{"compound": "IrNaO2", "space_group": "No. 166", "method": "r2SCANh", "computed band gap [eV]": 2.9}
{"compound": "Nb2CuAl3", "space_group": "P63/mmc", "method": "r²SCAN", "net moment [μB per atom]": 0.0}
{"compound": "Zr3Ca5Ge7TeO28", "space_group": "No. 6", "method": "r²SCAN", "volume [Å³ per atom]": 11}
{"compound": "OsCrO4", "space_group": "No. 109", "method": "r2SCAN+rVV10", "largest atomic moment [μB]": 2.24, "magnetisation [T]": 0.00, "lead of parallel spins over the best other order [meV per magnetic atom]": -44}